Calculated properties

Task: estimate the r²SCAN+SOC result for Mo₄VN₄ (I4/m).
Answer: near-Fermi-level density of states (DOS, window half-width ≈ 0.2 eV) 0.386 states/eV per atom

Q: What does PBEsol+SOC give for NpCuPO (P4/nmm) (uniaxial strain ε = +0.8% along [001])?
A: The near-Fermi-level density of states (DOS, window half-width ≈ 0.2 eV) is 1.273 states/eV per atom, the maximum spin magnetic moment on a single atom is 2.793 μB and the maximum absolute local orbital moment is 2.333 μB.